| Crystal | Case | Functional | Remark | Result |
|---|---|---|---|---|
| bare r-TiO₂(110) (rutile phase) | Cl atom (bonded to Ti of the surface) of reacted MoO2Cl2 (split into ClMoO2 (on O and Ti) and Cl (on Ti)), 0.87 nm⁻² coverage | HSE06 ΔSCF on r²SCAN+rVV10 geometries | its lab check passed, but had no case like this; other products may be lower | core-level Cl 2p3/2 binding energy (from the vacuum level of the adsorbate-free surface, calibrated to one measured line) 204.02 eV |
| bare (110)-oriented tungsten surface | Cl atom (bonded to Zr, and to 3 W of the surface) of intact adsorbed ZrCl4, 0.88 nm⁻² coverage | RPBE ΔSCF on r²SCAN+rVV10 geometries | its lab check passed, but had no case like this; partly dissociated, with a bond stretched by over 18% | core-level Cl 2p3/2 binding energy (from the Fermi level, calibrated to one measured line) 199.68 eV |
| hydroxylated (-111) surface of monoclinic HfO₂ with 2.3 terminal and 2.3 bridging OH groups per nm² | Cl atom (in Cl2OV; bonded to V, and to Hf of the surface) of the adsorbed product of the step O-H* + VOCl3 → O-VOCl2* + HCl, 0.76 nm⁻² coverage | PBEsol ΔSCF on r²SCAN+rVV10 geometries | its lab check passed, but had no case like this; the product may have lower forms | core-level Cl 2p3/2 binding energy (from the vacuum level of the adsorbate-free surface, calibrated to one measured line) 203.82 eV |
| Ru(0001), with a full layer of H in fcc hollows | Cl atom (bonded to In; one of 3 alike) of intact adsorbed InCl3, coverage 0.99 per nm² | r²SCAN ΔSCF on r²SCAN+rVV10 geometries | its lab check passed, but had no case like this | core-level Cl 2p3/2 binding energy (from the Fermi level, calibrated to one measured line) 197.40 eV |
| clean GaN(10-10) surface | Cl atom (bonded to Si, and to Ga of the surface) of intact adsorbed SiMe3Cl, 1.01 nm⁻² coverage | r²SCAN ΔSCF on r²SCAN+rVV10 geometries | its lab check passed, but had no case like this; at best metastable, as a reacted form is lower | core-level Cl 2p3/2 binding energy (from the vacuum level of the adsorbate-free surface, calibrated to one measured line) 205.42 eV |
| hydroxylated (0001) surface of α-Al₂O₃ with a bridging OH density of 15.3 nm⁻² | Cl atom (in Cl3W; bonded to W; accepting an H bond from O; one of 3 alike) of the adsorbed product of the step O-H* + O-WCl4* → (O)2WCl3* + HCl (earlier: WCl5 binds at O-H and loses Cl as HCl), 0.73 nm⁻² coverage | r²SCAN ΔSCF on r²SCAN+rVV10 geometries | its lab check passed, but had no case like this; the product may have lower forms; less sure, as electrons probably drifted into a level that the hole pulls down | core-level Cl 2p3/2 binding energy (from the vacuum level of the adsorbate-free surface, calibrated to one measured line) 202.33 eV |
| hydroxylated monoclinic ZrO₂(-111) surface (4.5 bridging OH/nm²) | Cl atom (bonded to B; accepting an H bond from O) of intact adsorbed BCl3, 0.75 nm⁻² coverage | PBEsol ΔSCF on r²SCAN+rVV10 geometries | its lab check passed, but had no case like this; a bond of the surface opens | core-level Cl 2p3/2 binding energy (from the vacuum level of the adsorbate-free surface, calibrated to one measured line) 204.35 eV |
| fluorinated w-ZnO(10-10), 11.9 F nm⁻² | Cl atom (in AlCl2; bonded to Al; Cl-Al 2.16 Å) of reacted AlCl3 (split into AlCl2 (on F and O) and Cl (on Zn)), 0.75 nm⁻² coverage | PBEsol ΔSCF on r²SCAN+rVV10 geometries | its lab check passed, but had no case like this; the surface is metastable, as it has a lower form; other products may be lower | core-level Cl 2p3/2 binding energy (from the vacuum level of the adsorbate-free surface, calibrated to one measured line) 205.40 eV |
| bare (0001)-oriented cobalt surface | Cl atom (bonded to Mo) of intact adsorbed MoOCl4, 1.19 nm⁻² coverage | RPBE ΔSCF on r²SCAN+rVV10 geometries | its lab check passed, but had no case like this; at best metastable, as a reacted form is lower; a charge-transfer final state, so the main line may lie higher | core-level Cl 2p3/2 binding energy (from the Fermi level, calibrated to one measured line) 197.74 eV |
| C-type (bixbyite) In₂O₃(111) without adsorbates | Cl atom (in Cl3Zr; bonded to Zr) of reacted ZrCl4 (split into Cl3Zr (on In and O) and Cl (on In)), 0.56 nm⁻² coverage | r²SCAN ΔSCF on r²SCAN+rVV10 geometries | its lab check passed, but had no case like this; other products may be lower | core-level Cl 2p3/2 binding energy (from the vacuum level of the adsorbate-free surface, calibrated to one measured line) 203.64 eV |
| clean TiN(100) surface | Cl atom (in Cl4W; bonded to W, and to Ti of the surface; one of 4 alike) of the adsorbed product of the step WCl5 → WCl4* + Cl*, 0.86 nm⁻² coverage | PBEsol ΔSCF on r²SCAN+rVV10 geometries | its lab check passed, but had no case like this; may be in another magnetic state; the product may have lower forms | core-level Cl 2p3/2 binding energy (from the Fermi level, calibrated to one measured line) 199.16 eV |
| model 2 of the SiO₂/Si(001) interface | added Cl atom (bonded to 1 Si at 2.04 Å; 0.5 Å into the amorphous SiO2 from the interface) at a regular Si-Si bond with added Cl (charge 0; spin moment 1 μB; 1.0 Å into the Si from the interface) in a stack | PBEsol ΔSCF on HSE06 geometries | atoms' shifts narrowly missed their lab check; one small model of the interface; the mean of any spin-split line; the named bond stays whole, and another breaks | core-level Cl 2p3/2 binding energy (from the valence band maximum of Si, calibrated to one measured line) 199.13 eV |
| α-cristobalite SiO₂(101) slab with single (Q3) silanols at a coverage of 4.9 nm⁻² | Cl atom (in Cl2H2O2W; bonded to W) of the adsorbed product of the step O-WCl3(OH)* + H2O → O-WCl2(OH)2* + HCl (earlier: WCl5 binds at O-H and loses Cl as HCl, then H2O replaces the grafted group's Cl with OH, releasing HCl), 0.61 nm⁻² coverage | PBEsol ΔSCF on r²SCAN+rVV10 geometries | its lab check passed, but had no case like this; the product may have lower forms | core-level Cl 2p3/2 binding energy (from the vacuum level of the adsorbate-free surface, calibrated to one measured line) 204.83 eV |
| Ir(111), with a quarter layer of O in fcc hollows (2×2) | Cl atom (in Cl4Nb; bonded to Nb, and to Ir of the surface; Cl-Nb 2.82 Å, Cl-surface Ir 2.41 Å) of reacted NbCl5 (split into Cl4Nb (on Ir and O) and Cl (on Ir)), coverage 0.98 per nm² | RPBE ΔSCF on r²SCAN+rVV10 geometries | its lab check passed, but had no case like this; other products may be lower | core-level Cl 2p3/2 binding energy (from the Fermi level, calibrated to one measured line) 197.55 eV |
| bare (100)-oriented copper surface | Cl atom (bonded to 4 Cu of the surface) of the adsorbed product of the step WCl5 → WCl4* + Cl*, 0.99 nm⁻² coverage | RPBE ΔSCF on r²SCAN+rVV10 geometries | its lab check passed, but had no case like this; may be in another magnetic state; the product may have lower forms | core-level Cl 2p3/2 binding energy (from the Fermi level, calibrated to one measured line) 198.54 eV |
| clean p(2×2)-reconstructed Si₀.₅Ge₀.₅(100) surface with asymmetric dimers | Cl atom (in Cl3Si; bonded to Si; one of 3 alike) of reacted SiCl4 (split into Cl3Si (on Ge) and Cl (on Si)), 0.82 nm⁻² coverage | PBEsol ΔSCF on r²SCAN+rVV10 geometries | its lab check passed, but had no case like this; one random arrangement of the alloy; other products may be lower | core-level Cl 2p3/2 binding energy (from the vacuum level of the adsorbate-free surface, calibrated to one measured line) 204.63 eV |
| bare Al(111) | Cl atom (in Cl4Ta; bonded to Ta; one of 2 alike) of the adsorbed product of the step TaCl5 → TaCl4* + Cl*, coverage 0.91 per nm² | PBEsol ΔSCF on r²SCAN+rVV10 geometries | its lab check passed, but had no case like this; the product may have lower forms | core-level Cl 2p3/2 binding energy (from the Fermi level, calibrated to one measured line) 198.52 eV |